Calculated properties

amorphous SiO$_{2}$ with a surface OH concentration of 4.1 × 10¹⁴ cm⁻², etch step (*O)2SiF2 + H2(g) → (*O)SiHF2 + *OH (H2 breaking the Si-O back bond; once the site has reacted with 1 HF), at the Si atom initially bonded to two F (1.57, 1.58 Å) and two O (1.60, 1.61 Å), 1.61 Å bond cleaved, 1.45 nm² surface cell | r²SCAN+rVV10 (remark: one patch of a glass that a learned potential made; one site of one small amorphous model; the surface is metastable, as it has a lower form) | Si-H distance at the transition state (a bond that the reaction forms) 1.65 Å | O-H distance at the transition state (a bond that the reaction forms) 1.17 Å | scissile H–H bond length in the transition-state geometry 1.08 angstrom | silicon–oxygen separation in the transition state for the bond that breaks 1.79 angstrom | lower limit on the imaginary-mode frequency ν$_{i}$ at the saddle point 1255 cm⁻¹
Si(100)-(2×1) with one Si–NH$_{2}$ and one Si–H per dimer and all Si–NH$_{2}$ sites along the same edge of the row, reaction N-H* + SiMe3(NMe2) → N-SiMe3* + HNMe2 (SiMe3(NMe2) = (dimethylamino)trimethylsilane), cell footprint 1.18 nm² | r²SCAN+rVV10 (remark: this method missed its lab check on barriers) | E$_{TS}$ − E$_{IS}$, with the adsorbed state as initial state (IS) 1.26 eV | apparent activation energy relative to the separated reactants 0.71 eV
reaction dmap* → CH3N(CH2)CH2CH(CH3)O* + H* on Ni(111), dmap: 1-dimethylamino-2-propoxide | rev-vdW-DF2 (remark: not checked against measurements) | energy of reaction with all species adsorbed separately 0.04 eV
amorphous InGaZnO4 (cooled at 270 K/ps), O atom (neighbours Ga at 1.86 Å (which has 4 O), Zn at 1.92 Å (4 O), In at 2.22 Å (4 O); 2.57 Å from the defect) at an O vacancy holding one H (charge 0; as H on metal; the missing O was bonded to 2 In and 2 Zn; nearest metals Zn at 1.7 Å, Zn at 1.7 Å, In at 2.7 Å, Ga at 3.0 Å and In at 3.2 Å) | LAK on r²SCAN geometries (remark: not checked against measurements; a learned potential made the glass; the structure isn't a minimum in HSE06; it may ionize in a larger cell; this form is never the stable one in HSE06) | Fermi contact coupling A$_{iso}$ of ¹⁷O -59.5 MHz | ¹⁷O hyperfine coupling A$_{xx}$ (smallest-magnitude principal value) -47.0 MHz | intermediate-magnitude principal value of the ¹⁷O hyperfine tensor -47.3 MHz | ¹⁷O HFC tensor principal value of greatest magnitude -84.2 MHz
the first transition state in the aqueous cleavage of the Si-C bond of Si(OH)3-CH3 (a cluster model of a low-k organosilicate) by water (helped by NH3), 3 further explicit waters, etchant at 1 mol/L, associative path; at this point: Si-O forms and H transfer | ωB97M-V/SMD//B3LYP-D4 | Wiberg bond order (WBO) of the silicon–carbon bond to the leaving group 0.76 | IAO atomic charge at the Si centre 1.78 e | intrinsic atomic orbital (IAO) charge of the departing carbon -0.93 e | WBI of the forming Si–O bond 0.44
O$_{2}$* → 2 O* on O-precovered Ir(111) (5.8 O/nm²), 1.03 nm² of surface per periodic cell | rev-vdW-DF2 (remark: this method missed its lab check on clean surfaces' barriers) | barrier height from the adsorbed reactant to the transition state 0.20 eV | reverse activation energy relative to the separately adsorbed products 1.99 eV | transition-state destabilization relative to the clean surface, both energies referenced to the gas (positive = less stable) 0.31 eV
antipolar orthorhombic (Pbca) Hf0.5Zr0.5O2 with Y on 6.25% of the cation sites, Ti on 3.12% of the cation sites and compensating vacancies on 1.56% of the O sites, stress-free, one quasi-random Zr15Hf14Y2TiO63 cell | HSE06 on r²SCAN+rVV10 geometries (remark: not checked against measurements) | energy relative to the polar o-phase (Pca2_1) -5.2 meV per formula unit
a-In-Zn-O (cation ratio In:Zn = 1:3), In atom (bonded to 5 O; 3.93 Å from the defect) at an O vacancy (charge +2; the missing O was bonded to 2 In and 2 Zn; nearest metals In at 2.2 Å, Zn at 2.5 Å, Zn at 2.5 Å, In at 2.7 Å and In at 3.2 Å) | LAK on r²SCAN geometries (remark: such values missed their lab check, which had only other elements; a learned potential made the glass) | C_Q(¹¹⁵In) -183 MHz
cleavage of the Si–H bond in SiH(SiH$_{3}$)$_{2}$-H (Si cluster model) by aqueous OH⁻, associative attack at 1 molar etchant, with 4 more water molecules included explicitly | ωB97M-V/SMD//B3LYP-D4 (remark: this method missed its lab check) | ΔE$_{elec}$ of the reactant complex vs. separated reactants -22.7 kJ/mol | electronic energy of the first saddle point (Si–O bond formation) measured from the separated reactants -16.4 kJ/mol | electronic energy of the first intermediate (adduct) relative to the separated reactants -26.1 kJ/mol | electronic energy of the second transition state (Si–H bond breaking) with respect to the isolated reactants 10.7 kJ/mol | ΔE$_{elec}$ of INT2 (bond broken, new group on the center) vs. separated reactants 8.7 kJ/mol | TS3 electronic energy (H transfer, vs. free reactants) 9.0 kJ/mol
bare Ru(0001), one impact of a neutral 25 eV Ar atom, incident along the normal, aimed at a point 0.1 Å from the highest Ru atom, on a line that passes 0.10 Å from Ru at the top and 1.48 Å from Ru 2.0 Å below the top, slab at 0 K, depths below the host's highest atom, negative above it | r²SCAN molecular dynamics (remark: one trajectory, not a mean) | projectile kinetic energy at 41.8 fs 6.22 eV | projectile kinetic energy at 53.3 fs 7.01 eV | projectile kinetic energy at 64.5 fs 7.15 eV | projectile kinetic energy at 75.5 fs 7.15 eV
θ-CuAl$_{2}$(001) slab with Al termination and an AlCl adsorbate layer, 1.46 nm² of surface per periodic cell | r²SCAN+rVV10//rev-vdW-DF2 (remark: not checked against measurements; at best metastable in rev-vdW-DF2) | average adsorption energy per adsorbate at a coverage of 10.9 nm⁻² (negative if bound) -2.00 eV
OH-terminated m-ZrO$_{2}$(-111) (4.5 bridging OH nm⁻²), C atom (in C6H5S; bonded to H and 2 C; one of 5 alike) of reacted PhSH (split into C6H5S (on Zr) and H (on O)), adsorbed at a surface density of 0.75 × 10¹⁴ per cm² | r²SCAN ΔSCF on r²SCAN+rVV10 geometries (remark: not checked against measurements; other products may be lower) | core-level C 1s binding-energy shift (relative to C bonded to H and 2 C in gaseous PhSH, 1.39 and 1.40 Å from its heavy neighbours) -1.36 eV | initial-state part of the C 1s shift (relative to C bonded to H and 2 C in gaseous PhSH, 1.39 and 1.40 Å from its heavy neighbours) -0.16 eV | final-state (screening) part of the C 1s shift (relative to C bonded to H and 2 C in gaseous PhSH, 1.39 and 1.40 Å from its heavy neighbours) -1.20 eV
H$_{2}$* + F* → HF* + H* on Mo(321) | rev-vdW-DF2 (remark: this method missed its lab check) | activation energy relative to the separately adsorbed reactants 1.39 eV
monoclinic HfO2 (space group P21/c), interstitial Ta, charge 0, spin 1/2, about C1 symmetry, nucleus: Hf with 7 O at 2.03 to 2.26 Å, 5.19 Å from the atom with the most spin | r²SCAN on HSE06 geometries (remark: hardly checked against measurements for such a metal; the orbital term is left out, and may be large; the isotropic part lacks core polarization) | ¹⁷⁷Hf Fermi contact hyperfine interaction 11.0 MHz | axial hyperfine constant b of hafnium-177 with A∥ = a + 2b 0.44 MHz
additional Si adatom on Rh(211) already carrying 20.6 Si atoms/nm², 1.07 nm² of surface per periodic cell | RPBE//rev-vdW-DF2 (remark: the same calculation in rev-vdW-DF2 missed its lab check on clean surfaces; the surface itself rearranges; the layer rearranges into a lower form than its reference; an adsorbed state may be short-lived; the layer has a lower arrangement that the search missed) | energy of formation from SiH$_{4}$(g) and H$_{2}$(g) 0.27 eV | E$_{ads}$ − E$_{ads}$(clean surface), positive if weaker 2.33 eV
Al$_{3}$Sc (space group Pm-3m, #221), freestanding 0.24-nm-thick (111)-oriented thin film, 1 atom thick, at 300 K, current in the [1-21] direction | r2SCAN meta-GGA (remark: not checked against measurements) | ballistic-limit G/W (chemical potential shift Δμ = -0.2 eV) 3.54 G₀/nm | ballistic-limit G/W (chemical potential shift Δμ = -0.1 eV) 2.99 G₀/nm | ballistic-limit G/W (chemical potential shift Δμ = +0.1 eV) 1.68 G₀/nm | ballistic-limit G/W (chemical potential shift Δμ = +0.2 eV) 1.55 G₀/nm
gaseous MoCl2(NCMe)2⁺, quartet, cation of: bis(acetonitrile)dichloromolybdenum | ωB97X-D3(BJ) | zero-point energy 2.653 eV
reaction producing SnCl(OH)$_{3}$ plus Zn(OH)$_{2}$(H$_{2}$O)$_{2}$ from Zn(OH)(OSn(OH)$_{3}$)(H$_{2}$O)$_{2}$ and HCl in aqueous medium, purely implicit solvation in pure water, undissociated molecules at 1 M | LC-ωPBE-D3(BJ)/SMD//B3LYP-D4 (remark: checked against only a few measurements) | change in Gibbs energy on reaction at 25 °C -53.5 kJ/mol
the aqueous cleavage of the Si-N bond of Si(NHSiH3)2F-NHSiH3 (a cluster model of silicon nitride) by water (helped by H2SO4), 3 further explicit waters, etchant at 1 mol/L, its parts already together, associative path | LC-ωPBE-D3(BJ)/SMD//B3LYP-D4 (remark: this method missed its lab check; no saddle was found, so a constrained structure stands in for it) | ΔG of TS1 for Si-O bond formation at 25 °C with respect to the separate reactants 39.9 kJ/mol
Au_6 cluster on the clean W-terminated WC(0001) surface, lowest-energy structure found, unreacted with the surface | DFT (PBEsol) (remark: the same calculation in r2SCAN+rVV10 missed its lab check; a larger cell may hold a lower, longer shape) | E$_{b}$/n relative to isolated adatoms (positive = attractive) 0.13 eV | E$_{detach}$ (one atom to an isolated adatom) 0.21 eV | formation energy per metal atom (reference: bulk metal) -0.44 eV | average energy per atom needed to remove all atoms of the cluster from the surface to vacuum as free atoms 4.18 eV | ΔE of fission into supported clusters of size 4 and 2 0.38 eV | ΔE of fission into supported clusters of size 3 and 3 0.42 eV
N on O's site in a stack of orthorhombic Hf0.5Zr0.5O2 between TiN(111) electrodes, 1.1 Å from the electrode's outer plane at interface 1, at a site bonded to 3 Ti + 1 Zr, 6.3×10¹³ per cm² | r2SCAN meta-GGA (remark: one site in one model) | defect-induced gain in Bader electrons of the electrode -0.09 | shortest bond length of the N atom, to Ti 1.98 angstrom | Bader charge of the N atom -1.67 e
α-quartz GeO2 (space group P3121), Y on Ge's site | r2SCAN meta-GGA | nearest-neighbour distance d$_{NN}$ of Y (neighbour: O), charge +3 2.02 angstrom | off-center distance of the Y dopant, charge state +3 2.00 angstrom | nearest-neighbour distance d$_{NN}$ of Y (neighbour: O), charge +1 2.09 angstrom | off-center distance of the Y dopant, charge state +1 1.52 angstrom | nearest-neighbour distance d$_{NN}$ of Y (neighbour: O), charge 0 2.08 angstrom | off-center distance of the Y dopant, charge state 0 0.71 angstrom
TiCl$_{4}$ adsorbed on single-layer MoS$_{2}$ without a substrate, not dissociated, surface concentration 0.72E14 cm-2 | HSE06-D3//r²SCAN+rVV10 (remark: not checked against measurements) | adsorption energy (negative if bound) -0.71 eV
Ca/Ta co-substituted wurtzite AlN with cation-site fractions of 16.7% Ca and 8.33% Ta, fully relaxed, single Al$_{36}$Ca$_{8}$Ta$_{4}$N$_{48}$ SQS | DFT-LDA | ε$_{⊥}$^S (static, E ⊥ c) 9.85 | low-frequency dielectric constant for E ∥ c, clamped cell 11.71
clean W(110), tetrakis(dimethylamido)molybdenum adsorbed on a full inhibitor layer of butanethiol (bound by BuSH → C4H9* + S* + ½ H2; 2.7 per nm²), cell footprint 1.48 nm² | transition-state theory on rev-vdW-DF2//r²SCAN+rVV10 (remark: not checked against measurements; with estimated vibrations) | molecular desorption activation energy from the local Arrhenius slope at 250 °C 0.77 eV | log10 of the rate coefficient for molecular desorption in s⁻¹ at 150 °C 9.4 | log10 of the rate coefficient for molecular desorption in s⁻¹ at 250 °C 11.2 | log10 of the rate coefficient for molecular desorption in s⁻¹ at 350 °C 12.4
amorphous SiOₓ with x = 1.5 (modelled as Si44O66), reaction Si-Si + HF → Si-F + H-Si of one molecule with one Si-Si bond, at one 2.33 Å bond picked as typical, with the attacked Si bonded to 1 O and 3 Si, and the leaving Si to 3 O and 1 Si at angles of 105°, 110° and 115° to the bond | r²SCAN on r²SCAN+rVV10 geometries (remark: the same calculation in r2SCAN+rVV10 missed its lab check on reaction energies; the glass is a bond-switching model) | energy change on reaction, starting from the free gas and the gas-free glass (negative when favoured) -0.67 eV
fluorinated α-Al$_{2}$O$_{3}$(0001) with 15.3 μ-F per nm², after adsorbing 1.5 HF/nm², reaction HF(g) → HF(surface, split or whole), simulation cell with a 1.37 nm² cross-section parallel to the surface | RPBE//r²SCAN+rVV10 (remark: not checked against measurements; a rebuilt layer, which a real surface needn't reach) | mean energy change of the reaction on going from zero to this coverage -0.37 eV | mean energy change of the reaction on going from 0.7 nm⁻² to this coverage -0.79 eV
polar orthorhombic (space group No. 29) ZrO$_{2}$ with Sn on 3.12% of cation sites and uncompensated V_O on 1.56% of the O sublattice, fully relaxed, single Zr$_{31}$SnO$_{63}$ SQS | r²SCAN+rVV10 | average volume per cation 33.97 Å3 | average anion off-centering along the polar direction, relative to the fluorite sites 0.281 angstrom
layered hexagonal GaN doped with 33.3 cat% Y, held flat, on a wurtzite-phase (0001) template at -1% epitaxial strain, single quasirandom Ga$_{32}$Y$_{16}$N$_{48}$ supercell | r²SCAN+rVV10 | effective CN of Ga 3.2 | mean Ga bond length 1.878 angstrom | effective CN of Y 4.1 | mean Y bond length 2.200 angstrom | effective CN of N 2.8 | mean N bond length 1.924 angstrom
gaseous Zn(SH), name: (sulfanyl)zinc | ωB97X-D3(BJ) | Hirshfeld atomic charge of Zn 0.26 e | Hirshfeld (stockholder) charge of the sulphanyl (SH) ligand -0.26 e | Hirshfeld spin on Zn 0.80 | Hirshfeld spin population on the sulfanyl ligand 0.20
a-In-Ga-O (cation ratio In:Ga = 2:1), O atom (bonded to 3 In; 3.30 Å from the defect) at an O vacancy holding one H (charge +1; as H on metal; the missing O was bonded to 2 In and 1 Ga; nearest metals In at 2.0 Å, In at 2.1 Å, Ga at 2.8 Å, In at 3.1 Å and Ga at 3.2 Å) | r2SCAN meta-GGA (remark: not checked against measurements; a learned potential made the glass; includes a lasting rearrangement of the glass; without the cell's charged background, about 0.2 eV higher per unit of positive charge; with the core hole its sign may differ) | initial-state oxygen 1s core-electron binding energy minus its mean value in the film without defects -0.52 eV | initial-state oxygen 1s core-electron binding energy minus that of the same atom without the defect -0.07 eV
the gas-phase reaction Mg(OiPr)2 → MgH(OiPr) + Me2CO | transition-state theory on CCSD(T)//PBE0-D3(BJ) (remark: not checked against measurements; the saddle lies below the separated products) | log10 k∞ (s⁻¹) at 200 °C -0.7 | log10 k∞ (s⁻¹) at 300 °C 1.8 | log10 k∞ (s⁻¹) at 400 °C 3.7